DFT results

Crystal; Symmetry; Case; Method; Remark; Result
MoNiGe2; P4mm, no. 99; lattice fixed to that of MoNiCu2; PBEsol; -; "phonon contribution to the basal-plane electrical resistivity at 300 K 13.89 μΩ-cm; e-ph resistivity at 300 K (I ∥ c) 44.64 μΩ-cm; dimensionless electron–phonon coupling λ_el-ph 0.581; electronic mean free path ℓ at 300 K 6.073 nm"
TaMnIr2; I-4m2, no. 119; -; HSE06; not the ground state; heat of formation -0.51 eV per atom